Computed values

With r²SCAN, we obtain for an O atom (bonded to 1 In and 3 Zn; 3.80 Å from the defect) at interstitial H (charge +1; as a hydroxyl; nearest metals Zn at 2.4 Å, Zn at 2.5 Å, In at 2.7 Å, In at 2.7 Å and Zn at 3.0 Å) in In-Zn-O in the amorphous phase (In:Zn at. ratio 1:2) (remark: such values missed their lab check; a learned potential made the glass; the sign means little, as η is near 1) a ¹⁷O NMR quadrupolar coupling parameter C_Q of 2.87 MHz and an EFG asymmetry parameter η of 0.94.

With HSE06-D3(BJ)//r2SCAN+rVV10, we obtain for the reaction B (adatom) + Si (top layer) → B (top layer) + Si (adatom) (an adatom's exchange into the top layer) on Si0.5Ge0.5 (001) 2x1, clean, fully strained to Si, in-plane strain −2.0% (2.36 nm² slab cell) (remark: not checked against measurements; its electronic state is in doubt; one random arrangement of the alloy) a reverse reaction barrier, largest minimum-to-saddle-point rise of 1.23 eV.

Calculations on an orthorhombic (Pca2_1) Hf0.5Zr0.5O2(001) ferroelectric capacitor with Ti-terminated TiN(111) electrodes at zero bias (8 cation planes thick, ordered alloy, rock-salt TiN strained to fit the film, abrupt single-domain model, polarization counted from cubic fluorite, with 1/2 O removed and 1/2 F added for each outermost cation at its top interface, polarized away from the top interface) with RPBE on r2SCAN+rVV10 geometries (remark: not checked against measurements; the film became distorted at an interface; the reference film became distorted at an interface; includes any change in the interface's reconstruction) yield an energy change from the stoichiometric interface (relative to O2 and F2 at 0 K, uncorrected) of 0.83 eV per O replaced.

With r2SCAN-D4//ωB97X-D3(BJ), we obtain for the product complex of the gas-phase ligand exchange RhF6 + BCl3 → RhClF5 + BCl2F (quartet) (remark: not checked against measurements) a H(298 K) − ΣH(free reactants, 298 K) of -168.3 kJ/mol.

Calculations on the Y_{Zr}–N_{O} complex in zircon-type ZrSiO4 (charge 0, spin 1, about Cs symmetry, nucleus: O with 1 Si at 1.63 Å and 2 Zr at 2.15 to 2.30 Å, 2.6 Å from the atom with the most spin, mean of 2 alike) with HSE yield an oxygen-17 hyperfine interaction tensor eigenvalue closest to zero of -2.58 MHz, a ¹⁷O principal hyperfine coupling constant (middle by magnitude) of -2.72 MHz, a principal component of A(¹⁷O) with the largest absolute value of -19.7 MHz and a core-polarization contribution to the ¹⁷O isotropic hyperfine coupling constant of 4.47 MHz.

Calculations on the rearranged configuration of Cl initially on the Al site in LiAl in Fd-3m with RPBE + defect scattering theory (remark: not checked against measurements; a host atom left its site as it relaxed) yield a Δρ_0/c in the dilute limit of 98.6 μΩ cm per at.%.

Calculations on an extra Co atom in borophosphosilicate glass with three B and two P to 14 Si (charge 0, mean over cells) with DD-PBE0 on r2SCAN geometries (remark: not checked against measurements; the glass is a bond-switching model) yield a migration barrier over 10 Å from the lowest-energy site of 2.84 eV.

Calculations on an Er_{Zn} center in cubic ZnS with DD-RSH-CAM (remark: a charge may not be stable; the carriers may be the host's own; a further charge may be stable; this method missed its lab check) yield a q_max (stable charge states) of 1 e.

Calculations on a restructured bare (001) surface of monoclinic ZrO2 following uptake of 8.4 HF per nm² (lateral cell area of 1.07 nm²) with r2SCAN+rVV10 (remark: a rebuilt layer, which a real surface needn't reach) yield a pre-modification mean Bader charge of surface Zr that becomes bonded to 2 added F of 2.61 e, a Q_Bader (mean, after modification) of surface Zr bonded to 2 added F of 2.75 e, a mean d(Zr–O) of intact back bonds, pre-modification, surface Zr receiving 2 added F of 2.087 Å and a post-modification average Zr–O back-bond distance (unbroken bonds) at surface Zr sites with 2 added F of 2.167 Å.

With r2SCAN ΔSCF on r2SCAN+rVV10 geometries, we obtain for a C atom (in C2H5Al; bonded to 3 H and Al) of reacted AlMe3 (split into C2H5Al (on Ta), H (on Ta) and CH3 (on Ta)) on clean Ta(110) surface (0.81 nm⁻² coverage) (remark: not checked against measurements; other products may be lower; a charge-transfer final state, so the main line may lie higher) a vacuum-referenced C 1s BE shift (adsorbate-free substrate's work function added) from the vapor-phase AlMe3 value for C with bonds to 3 H and Al of -1.07 eV and a final-state (screening) part of the C 1s shift (relative to C bonded to 3 H and Al in gaseous AlMe3, after adding the adsorbate-free surface's work function) of -2.04 eV.

With B3LYP-D4/C-PCM, we obtain for OH⁻-mediated Si-Si bond rupture of Si(NH2)3-SiH3 in aqueous solution, a cluster model of SRN (silicon-rich nitride) (with 3 extra explicit water molecules and 1 M etchant, via an associative route) (remark: this method missed its lab check) a Gibbs free energy rise ΔG (25 °C, between the two barrier-defining points of ωB97M-V) of 67.5 kJ/mol.

Calculations on a surface Sn atom (bonded to 5 O, and to N of the adsorbate; 1.9 Å below the adsorbate-free surface's top heavy atom) beside the adsorbed product of the step OH* + N2H4 → NHNH2* + H2O on hydroxylated rutile SnO2(110) with surface densities of 4.7 terminal and 4.7 bridging OH per nm² (0.78 nm⁻² coverage) with r2SCAN ΔSCF on r2SCAN+rVV10 geometries (remark: its lab check passed, but had no case like this; the product may have lower forms) yield a Sn 3d5/2 core-level shift with respect to the substrate line of -0.04 eV, an initial-state contribution to the substrate-referenced tin 3d5/2 binding-energy shift of -0.13 eV and a final-state term of ΔE_B(Sn 3d5/2) relative to the substrate peak of 0.09 eV.

With r2SCAN+rVV10, we obtain for the reaction HBr(g) → Br(surface) + 1/2 H2(g) on clean InP(110) surface after uptake of 4.1 Br atoms/nm² (lateral cell area of 1.47 nm²) (remark: this method missed its lab check on metals; a rebuilt layer, which a real surface needn't reach) a coverage-averaged reaction energy, 0 → this coverage of -1.29 eV.

Calculations on a P_{O} center in corundum-type Ga2O3 (charge state +5, P relaxed off-center, resembling an interstitial–vacancy pair) with HSE06 (partly with r2SCAN force constants) + T-matrix (remark: not checked against measurements; the defect's scattering is probably a little low; a charged defect's resonance can depend on the cell's size) yield a ν_res, lowest resonant scattering frequency of phonons, sharp or broad, from phase shifts of 2.5 THz.

With transition-state theory on r2SCAN+rVV10 with PBEsol's prefactor, we obtain for a single bismuth adatom at a close-packed step of Rh(100) (remark: this method missed its lab check on barriers; the program warned about an electronic state; the slab's magnetism may be an artefact) a terrace diffusion hop rate per path at 25 °C of 0.0013 s⁻¹, a terrace diffusion hop rate per path at 100 °C of 1.4 s⁻¹, a terrace diffusion hop rate per path at 250 °C of 4200 s⁻¹ and a terrace diffusion hop rate per path at 400 °C of 350000 s⁻¹.

With r²SCAN, we obtain for a Pd_{C} center in diamond (C) (ground-state configuration in each charge state) a charge-state +1 relaxation volume, Fermi level pinned to the valence band edge of 12.4 Å3, a defect relaxation volume in charge state +1 at E_F = E_CBM of 13.3 Å3, a strain derivative of the defect formation energy, dE_f/dε, for biaxial tension in the (001) plane, q = +1, E_F at the VBM of -625 meV/%, a strain derivative of the defect formation energy for uniaxial stress along [110] (tensile strain positive), charge state +1, E_F at the VBM, minimum over defect orientations of -354 meV/% and a max ∂E_form/∂ε for [110] uniaxial stress, tension positive, maximum taken over orientations, charge state q = +1, ε_F = VBM of -262 meV/%.

Calculations on the Na_{i}–Au_{Si} complex in diamond cubic Si (ground-state configuration in each charge state) with r²SCAN (remark: the spin is unsure) yield a charge-state +1 relaxation volume, Fermi level pinned to the valence band edge of 17.1 Å3, a defect relaxation volume in charge state +1 at E_F = E_CBM of 14.3 Å3, a (dE_f/dε_∥)_min over orientations, (001) biaxial strain, tension positive, q = +1, E_F = E_VBM of -244 meV/%, a maximum dE_f/dε over defect orientations for biaxial tensile strain in the (001) plane, q = +1, E_F at the VBM of -74 meV/%, a strain derivative of the defect formation energy for uniaxial stress along [110] (tensile strain positive), charge state +1, E_F at the VBM, minimum over defect orientations of -148 meV/% and a max ∂E_form/∂ε for [110] uniaxial stress, tension positive, maximum taken over orientations, charge state q = +1, ε_F = VBM of -35 meV/%.

With PBEsol on r2SCAN geometries, we obtain for vacancy-mediated Y diffusion in Au in Fm-3m (substituting for Au, as a complex with a vacant Au site) (remark: the same calculation in r2SCAN missed its lab check on differences between solutes) an intrinsic diffusion activation energy (equilibrium vacancies) of 1.24 eV and a diffusion activation energy at constant vacancy concentration of 0.58 eV.

With r2SCAN with half a core hole, we obtain for an O atom (neighbours Zn at 1.96 Å (which has 5 O), Zn at 2.00 Å (4 O), In at 2.10 Å (5 O), In at 2.35 Å (6 O)) in In-Zn-O in the amorphous phase (In:Zn at. ratio 1:5) (quenched, defect-free, sample ID 6, 1 eV broadening applied, energy calibrant: measured ZnO peak) (remark: not checked against measurements; a learned potential made the glass) a σ_peak (O K-edge absorption, 1st of 3 peaks) of 0.94 Mb, an O K-edge absorption cross section at the 2nd of 3 peaks of 0.76 Mb and a peak absorption cross section σ_peak at the oxygen K edge (3rd peak out of 3) of 0.79 Mb.

Calculations on an As vacancy close to the interface between Al2O3 and the cation-terminated (001) surface of In0.5Ga0.5As (depth 7.9 Å into In0.5Ga0.5As from interface 1 (top cation-terminated In0.5Ga0.5As(001)/Al2O3 interface), bonded to 2 Ga and 2 In) with HSE (remark: one site in one model; one charge is only metastable; not converged with the cell's size; this method missed its lab check) yield a thermodynamic charge-state transition energy (+1/-1) from the valence band top of In0.5Ga0.5As of 0.72 eV, a (+1/-1) charge transition level below the CBM of In0.5Ga0.5As of -0.20 eV, an ε(+1/-1) − E_VBM, a-Al2O3 of 3.13 eV, an E_C − E_t (+1/-1, a-Al2O3) of 2.31 eV, a thermodynamic charge-state transition energy (0/-1) from the valence band top of In0.5Ga0.5As of 0.68 eV and a (0/-1) charge transition level below the CBM of In0.5Ga0.5As of -0.16 eV.

Calculations on the F-O pair (F off-centre on a vacant Ni site and O off-centre on a vacant Ni site) in NiAl in Pm-3m (CsCl type structure, 108-site supercell, 2.40 Å apart, on lattice sites 2.86 Å apart, sharing no host neighbours, F beside 2 Al, O beside 4 Al) with PBEsol on rescaled r2SCAN geometries (remark: not checked against measurements; may include binding to the vacancies beside the guests; the interaction reaches far, so further shells and periodic images may matter) yield an E_bind (> 0 attractive, < 0 repulsive) of 0.961 eV.

With r2SCAN molecular dynamics, we obtain for the recoil ejection of Ga from the surface of bare In0.5Ga0.5As(110) (kick 25° from the outward normal at a random open azimuth to the Ga atom, which has 3 Ga-As bonds to the surface and lies 0.84 Å below the highest atom, 1.46 nm² cell at 0 K, one trajectory after a recoil of 7.027 eV) a surface-normal KE of Ga (t = 119.77 fs) of 1.63 eV, a surface-normal KE of Ga (t = 145.83 fs) of 1.23 eV, a surface-normal KE of Ga (t = 173.98 fs) of 0.96 eV and a surface-normal KE of Ga (t = 207.86 fs) of 0.79 eV.

With r2SCAN-D4//ωB97X-D3(BJ), we obtain for the gas-phase ligand exchange Ir(acac)(cod) + AlI3 → Ir(cod)I + Al(acac)I2 (acac: acetylacetonate, cod: 1,5-cyclooctadiene) (remark: not checked against measurements) a H(TS) − ΣH(isolated starting reactants) at 298 K for step 2 of 2 on the singlet path of -106.6 kJ/mol.

With transition-state theory on PBEsol, we obtain for Re/Al(111) (single adatom) (remark: the same calculation in r2SCAN+rVV10 missed its lab check on barriers; the adatom is metastable, as it's lower once it enters or rearranges the surface; functionals disagree on its spin; the prefactor is assumed, and may be tenfold off) a jump rate per path along the easiest diffusion direction at 25 °C of 7.4e+08 s⁻¹, a jump rate per path along the easiest diffusion direction at 100 °C of 5.7e+09 s⁻¹, a jump rate per path along the easiest diffusion direction at 250 °C of 6.3e+10 s⁻¹ and a jump rate per path along the easiest diffusion direction at 400 °C of 2.6e+11 s⁻¹.

With G0W0@ωB97X-D3(BJ)//ωB97X-D3(BJ), we obtain for gaseous GeClI (name: chloroiodogermylene) an electron binding energy of occupied level 1, numbered downward from the highest with degenerate levels taken together of 9.7 eV, an electron binding energy of occupied level 2, numbered downward from the highest with degenerate levels taken together of 10.0 eV, an electron binding energy of occupied level 3, numbered downward from the highest with degenerate levels taken together of 10.2 eV, an electron binding energy of occupied level 4, numbered downward from the highest with degenerate levels taken together of 12.3 eV, an electron binding energy of occupied level 5, numbered downward from the highest with degenerate levels taken together of 12.7 eV and an electron binding energy of occupied level 6, numbered downward from the highest with degenerate levels taken together of 16.7 eV.

Calculations on the gas-phase reaction Si(OCH3)4 + N2H4 → Si(NHNH2)(OCH3)3 + CH3OH with PBE0-D3(BJ)//ωB97X-D3(BJ) (remark: the same calculation in ωB97M-V missed its lab check on activation energies) yield an enthalpy of the singlet transition state relative to the separated reactants at 298 K of 95.2 kJ/mol.

With LAK on r2SCAN geometries, we obtain for a Zn atom (neighbours O at 1.85, 1.97 and 2.10 Å; H at 1.67 Å; nearest metal In at 3.03 Å; 1.67 Å from the defect) at an O vacancy holding one H (charge +1; as H on metal; the missing O was bonded to 2 In and 2 Zn; nearest metals Zn at 1.7 Å, In at 2.2 Å, In at 2.5 Å, Zn at 2.7 Å and Ga at 3.2 Å) in amorphous 1:1:2 indium-gallium-zinc oxide (remark: such values missed their lab check; a learned potential made the glass) a ⁶⁷Zn NMR quadrupolar coupling parameter C_Q of -25.1 MHz and an EFG asymmetry parameter η of 0.89.

Calculations on decomposition of SiH3Cl* to SiH2Cl* + H* on Co/Si-terminated CoSi(100) preloaded with 1.9 (Cp)/nm² (simulation cell of 1.56 nm² in the surface plane) with RPBE//rev-vdW-DF2 yield an E_a,rev (from separately adsorbed products) of 0.53 eV and a saddle-point energy with respect to the gaseous reactant of -0.32 eV.

With HSE06//r2SCAN+rVV10, we obtain for Ge(100)-(2×1) passivated with one H per dimer atom, in which 1.6 H/nm² have been swapped for Br (lateral cell area of 1.28 nm²) (remark: r2SCAN+rVV10 missed its lab check on level shifts) a vacuum level offset between the modified and unmodified surfaces (modified minus unmodified), referenced to the bulk-like region of the slab of 0.58 eV.

Calculations on SiH2I2* dissociation into SiHI2* and H* on Si-terminated TaSi2(10-12) with 6.5 preadsorbed I atoms per nm² (simulation cell of 1.53 nm² in the surface plane) with rev-vdW-DF2 (remark: this method missed its lab check on clean surfaces' barriers; the surface itself rearranges; the layer rearranges into a higher form than its reference, and a lower one may exist; the barrier may be far too high, as the path may not begin at the reactant's lowest pose; the search may have missed a lower arrangement of the layer; a lower path, on which other bonds change too, may exist) yield an E_a,rev (from separately adsorbed products) of 1.49 eV.

With PBEsol on HSE06 geometries, we obtain for C on N's site next to S on N's site in BN in F-43m (charge +1, spin 1/2, about Cs symmetry, nucleus: B with 3 N at 1.56 to 1.59 Å and 1 C at 1.57 Å, 1.57 Å from the atom with the most spin, mean of 2 alike) an isotropic component of the boron-11 hyperfine interaction of -7.30 MHz, a dipolar hyperfine coupling T of ¹¹B (A∥ = a_iso + 2T) of 1.02 MHz, a nuclear quadrupole coupling constant of ¹¹B of -1.37 MHz and a Voronoi spin population of the atom of 0.001 electrons.

With PBEsol on r2SCAN geometries, we obtain for Mn migration by the vacancy mechanism in MoC in P-6m2 (on Mo's site, paired with a vacancy of Mo) a local magnetic moment on Mn in the transition state of 0.81 μB.